First-principles data

crystal, case, method, remark, lowest-formation-energy charge state with the Fermi level at the valence band edge of amorphous InGaZnO4 [e], q at E_F = E_CBM of amorphous InGaZnO4 [e]
O_i near the a-Al2O3/a-InGaZnO4 interface, "5.3 Å into the amorphous InGaZnO4 from interface 2, bonded to 1 Ga + 1 O + 1 Zn at charge +2, bonded to 1 Ga + 2 In at charge -2", TASK, one site in one model; shallow levels aren't counted; its depth differs with its charge, 1, -2
model 2 of an O vacancy with added 2 H near the a-SiO2/a-InGaZnO4 interface, "1.3 Å deep in a-InGaZnO4, measured from interface 2", DFT-r2SCAN, one site in one model; shallow levels aren't counted; the passivant doesn't stay bonded at the defect, 4, 2
an O vacancy near the interface of amorphous HfO2 on amorphous InGaZnO4, "4.0 Å into the amorphous InGaZnO4 from interface 1, at a site bonded to 3 Ga", HISS, one site in one model; shallow levels aren't counted; includes a wider rearrangement of the stack; a lower structure may be missing, 2, 0.00